Computed values

| Crystal | Symmetry | Case | Functional | Remark | Result |
|---|---|---|---|---|---|
| ordered Ta0.375Nb0.625 | P4/mmm, No. 123 | - | PBEsol | - | volume 17.6 Å³/atom |
| thallium tantalum selenide | I-43m, No. 217 | - | SOGGA11 | - | volume 45.4 Å³/atom |
| La2Pd2PBiO2 | P4mm | at 5 GPa | PBEsol | - | volume 18.0 Å³/atom |
| Al1 In4 P2 Sb3 | Cm, No. 8 | biaxial ε∥ = -0.5%, (001) plane | PET-OMAD-S (machine-learned potential) | - | volume 29.3 Å³/atom |
| Se6 Ti2 Zr1 | R-3, No. 148 | (0001) in-plane biaxial strain of +4.5%, no out-of-plane cell relaxation | rVV10 | without LO-TO splitting | top optical phonon 229 cm-1 |
| Cd5S4Se | R3m | at 6 GPa | HSE06 | - | volume 24.0 Å³/atom |
| Mg3 S1 Se2 | Immm, No. 71 | - | r²SCAN | - | volume 19.4 Å³/atom |
| MoNi5 | P-62m | - | HSE06 | - | lowest optical phonon at the zone centre (negative if imaginary) 130.5 cm⁻¹ |
| Cs2Li4AsSb | Pmm2 | - | PBEsol+D3(BJ)+SOC | - | volume 26.3 Å³/atom |
| Au2 Ba1 Se2 Sn1 Te2 | C2, No. 5 | - | HSE06 | doubtful: two programs disagree under PBEsol | lattice constant b 8.630 Å |
| Al3 As8 B2 Ga3 | R3m, No. 160 | cell parameters taken from Ga3Al3B2P8 | r²SCAN | - | mean distance to the nearest neighbour 2.233 Å; mean distance from the As site to its first shell of neighbours 2.285 Å |
| Ag1 Ga1 Mg2 | R3m, No. 160 | - | PET-MAD-S 1.6 (machine-learned potential) | - | elastic constant C44 26.46 GPa; Poisson's ratio (Hill average) 0.321; longitudinal speed of sound in a polycrystal 4.131 km/s; transverse speed of sound in a polycrystal 2.123 km/s; elastic Debye temperature 266.1 K |
| ordered Mg0.125Zn0.875O | P3m1, No. 156 | biaxial ε∥ = -1.5%, (0001) plane | MACE-MPA-0 (machine-learned potential) | - | volume 12.2 Å³/atom |
| hexagonal molybdenum phosphide | - | sheared by +1.5% between the [11-20] and [1-100] axes | r²SCAN | - | phonon-limited resistivity at 300 K 11.2 μΩ cm |
| Ga5 In1 Sb6 | P31m, No. 157 | - | PBEsol | - | calculated band gap 0.00 eV |
| Cu3 Sc2 Ti1 | Cmmm, No. 65 | - | MACE-MPA-0 (machine-learned potential) | - | energy of formation -0.19 eV/atom |
| Ba1 Mg1 Pt2 Si1 | I-4m2, No. 119 | - | PBEsol | without LO-TO splitting | top optical phonon 302 cm-1 |
| Br5 Ga1 Rb4 | I4, No. 79 | - | PBEsol | - | bulk modulus 14 GPa |
| Cd1 Hg2 Se5 Zn2 | I-4m2, No. 119 | biaxial ε∥ = +1%, (001) plane | r2SCAN+SOC | - | volume 26.6 Å³/atom |
| Hf1 In1 Pd2 | Cmmm, No. 65 | - | MS0 | - | density of states within about 0.4 eV of the Fermi level 0.454 states/eV per atom |
| Si2 Sr1 Y1 Zn2 | P-3m1, No. 164 | - | LDA | - | energy of formation -0.59 eV/atom |
| Au2 Hg1 S2 Se2 Si1 | C2, No. 5 | cell parameters taken from Ag2HgSiS2Se2 | SCAN | - | calculated smallest direct gap 1.623 eV |
| Au1 Cu2 Ni1 | R3m, No. 160 | - | PBEsol | without LO-TO splitting | top optical phonon 270 cm-1 |
| Al4 Nb1 Ni3 | Pm, No. 6 | - | PBEsol | without LO-TO splitting | top optical phonon 416 cm-1 |
| In1 Rb1 Se1 | Cmcm, No. 63 | - | LDA | doubtful: it includes the strain energy of another functional's geometry | energy of formation -0.80 eV/atom |
| Mg3 Sc1 Y2 | P4/mmm, No. 123 | - | MACE-MPA-0 (machine-learned potential) | - | volume 26.2 Å³/atom |
| Ag2 Bi1 Ni3 | P-6m2, No. 187 | - | HSE06 | - | energy of formation 0.27 eV/atom |
| Se2 Te1 Y2 | Immm, No. 71 | - | PET-OMAD-S (machine-learned potential) | without LO-TO splitting | top optical phonon 195 cm-1 |
| WPd2 | Immm | +3% biaxial strain in the (001) plane, other dimensions held | PBEsol | - | density of states within about 0.2 eV of the Fermi level 0.603 states/eV per atom; mean Fermi velocity 4.868 10⁵ m/s; energy relative to the unstrained cell 48.22 meV/atom; mean in-plane stress, positive in tension 16.24 GPa |
| Al1 Cd1 O4 Sc1 | R3m, No. 160 | - | PBEsol | doubtful: two programs disagree under PBEsol | lattice thermal conductivity along the c axis at 300 K 3.648 W/(m K) |
| As1 Cd1 P1 Si1 | I212121, No. 24 | - | PBEsol | - | volume 22.2 Å³/atom |
| Er3 Sb2 Te1 | P-3m1, No. 164 | - | PBEsol | - | volume 29.2 Å³/atom |